| Compound | Symmetry | System | Functional | Remark | Result | experimental value |
|---|---|---|---|---|---|---|
| monoclinic HfO2 (010) | P2_1/c | 10.3 Å thin film | DFT-PBEsol | - | ⟨dNN⟩ 2.031 Å; height difference between the highest and lowest nuclei in the film 9.360 Å; smallest interatomic separation 1.918 Å | - |
| ordered Hf0.5Zr0.5C (110) | P4/mmm | 4.7 Å thin film | DFT-PBE | doubtful | D(E) averaged from about 0.2 eV below to about 0.2 eV above EF 0.081 states/eV per atom | - |
| ZrHfGe2S2 | P4mm | - | DFT-r2SCAN | - | a 3.626 Å; unit cell dimension c 7.997 Å | - |
| NiCoSi4 | R-3m | neutral Co on the Ni site, 24-atom supercell, referenced to the pure elements | DFT (LDA) | - | defect formation enthalpy ΔHf -0.31 eV | - |
| chalcopyrite BeSiAs2 (110) | - | 7.5 Å thin film | LAK | - | ionization energy 5.54 eV | - |
| reidite (ZrSiO4) | I4_1/a | substitutional In on the Zr site, 25% In doping | RPBE | - | M_tot per cell 1 μB; maximum spin magnetic moment on a single atom 0.073 μB | - |
| NbVN2 | P-6m2 | (11-20) surface, 7.2 Å film | PET-MAD-S 1.6 (machine-learned potential) | - | surface energy γ 3.21 J m-2 | - |
| MoVS3Se | P3m1 | neutral V vacancy, 24-atom cell, from the pure elements | DFT (LDA) | doubtful: it includes the strain energy of another functional's geometry | defect formation enthalpy ΔHf 5.57 eV | - |
| Al2InPAs2 | Imm2 | neutral Al vacancy (next to 2 As and 2 P), 30-atom supercell, referenced to the pure elements | SevenNet-0 (machine-learned potential) | - | defect formation enthalpy ΔHf 2.81 eV | - |
| MoZr2HfB8 | Pmmm | neutral B vacancy (site 1 of 2), supercell size: 24 atoms | DFT-PBEsol | - | mean outward NN displacement Δr around the defect 0.046 Å; maximum host-atom displacement 0.063 Å | - |
| ZnGeN2 | R3m | neutral N vacancy (next to 1 Ge and 3 Zn), 28-atom supercell, referenced to the pure elements | DFT (LDA) | doubtful: it includes the strain energy of another functional's geometry | defect formation enthalpy ΔHf 2.01 eV | - |
| ordered Zr0.2Ti0.8N | C2/m | neutral Ti vacancy (site 1 of 2), supercell size: 30 atoms | r2SCAN+D3(BJ) | - | D(E) averaged from about 0.4 eV below to about 0.4 eV above EF 0.294 states/eV per atom | - |
| KAlF4 | I-4m2 | (100) surface, 11.0 Å film | DFT-PBE | - | ⟨dNN⟩ 1.877 Å; height difference between the highest and lowest nuclei in the film 10.19 Å; smallest interatomic separation 1.681 Å | - |
| SnCu3 (0001) | P6_3/mmc | 8.4 Å thin film | revPBE+D3(BJ) | doubtful: it includes the strain energy of another functional's geometry | surface energy γ 1.95 J m-2 | - |
| NiPdCoFe3 | Amm2 | - | MACE-MPA-0 (machine-learned potential) | - | bulk modulus B 158 GPa | - |
| VBGe2 (11-20) | P3m1 | 7.2 Å thin film | DFT-r2SCAN | - | electron affinity χ 4.67 eV | - |
| WTe2 | Pmn21 | sheet, 3 layers | PBE+D3(BJ) | - | ⟨dNN⟩ 2.747 Å; thickness excluding van der Waals radii 17.88 Å; mean interlayer distance 6.851 Å | - |
| Sn2CuAu | P3m1 | - | MS2 | - | D(E) averaged from about 0.4 eV below to about 0.4 eV above EF 0.330 states/eV per atom | - |
| TaWN2 | P3m1 | - | PET-OMat-S (machine-learned potential) | - | average volume per atom 12.6 Å³/atom | - |
| Ta2SiC | P4/mmm | - | MACE-MPA-0 (machine-learned potential) | - | GH 107.0 GPa; aggregate Young's modulus Y (VRH) 274.9 GPa; mixing energy relative to TaC and TaSi in the Fm-3m structure 362.2 meV atom⁻¹; Poisson's ratio (Hill) 0.284; polycrystalline longitudinal elastic wave velocity vl 5.392 km s⁻¹; shear sound speed (polycrystalline) 2.961 km s⁻¹ | - |
| GeS2 | P4_2/nmc | neutral interstitial O atom, supercell size: 24 atoms | PBE0@PBE | - | calculated widest band gap in the vicinity of the Fermi level 2.718 eV; calculated energy gap between occupied and unoccupied states 2.718 eV | undoped GeS2 (phase not stated): band gap 3.4 eV |
| GaInNAs | Pmm2 | - | PET-OMat-S (machine-learned potential) | - | mixing energy relative to Ga2NAs and In2NAs in the P-4m2 structure 14.96 meV atom⁻¹ | - |
| orthorhombic LuLaO3 | - | - | DFT-PBEsol | - | a 5.981 Å; b-axis lattice constant 8.329 Å; unit cell dimension c 5.784 Å; D_calc 8.341 g cm⁻³; ⟨dNN⟩ 2.229 Å; smallest interatomic separation 2.190 Å | - |
| CSi3 | P-4m2 | substitutional Co on the Si site (next to 4 Si), 1 of 24 replaced | DFT-PBEsol | - | D(E) averaged from about 0.4 eV below to about 0.4 eV above EF 0.229 states/eV per atom | - |